KO₃Ru (R3̄m), (101̄1) surface plane, 13.4 Å film by AM05 (remark: doubtful: it includes the strain energy of another functional's geometry) -> surface energy 0.48 J/m2
Zr4FeAg (P4/mcc), (110) surface, 9.2 Å film by PET-OMat-S (machine-learned potential) -> surface energy 1.08 J/m2